[LAK] ordered Hf0.5Ti0.5O (P321): calculated band gap = 0.00 eV
[HSE06@PBE] ordered Hf0.5Zr0.5O2 (P-4m2), +3% axial strain along [110] at fixed cross-section: calculated band gap = 5.94 eV
[DFT (PBEsol)] V3Mn3Sn2 (Amm2), +1.6% biaxial strain in the (001) plane, other dimensions held: calculated band gap = 0.00 eV
[HSEsol] ordered Sn0.5Ge0.5O, two-dimensional (2D) nanosheet, uniaxial Δa/a0 = -1.2%, with a the shortest lattice vector: calculated band gap = 3.85 eV
[DFT (PBEsol)] ordered Si0.375Ge0.625 (P-43m): calculated band gap = 0.30 eV
[PBE0] 2H-CuAlO2 (P63/mmc): calculated band gap = 4.29 eV
[revPBE] Sn2LiAg3H4 (C2): calculated band gap = 0.00 eV
[WC] Cd1 Li2 Pb1 (P-6m2): calculated band gap = 0.00 eV
[optB86b-vdW] Ge1 Mo1 Si1 (I4mm): calculated band gap = 0.00 eV
[DFT (PBEsol)] Au2 Ge2 Nd1 (I4/mmm): calculated band gap = 0.00 eV
[DFT (PBE)] potassium hexachlorotungstate(IV) (K2WCl6) (Fm-3m), -0.5% (001) biaxial strain: calculated band gap = 0.00 eV
[r²SCAN+D3(BJ)] As1 Hg2 Rb1 Se1 (I-4m2): calculated band gap = 0.00 eV
[DFT (LDA)] MoSe2, sheet: calculated band gap = 1.62 eV
[DFT (LDA)] Hg2 Li3 O6 Sb1 (C2/m): calculated band gap = 0.66 eV
[DFT (LDA)] O2 Sn1 Zn1 (P4mm): calculated band gap = 1.25 eV
[hybrid DFT (HSE06)] Ba1 O9 Sr2 Zr3 (P-3m1), using the BaSr2Ti3O9 cell parameters: calculated band gap = 5.17 eV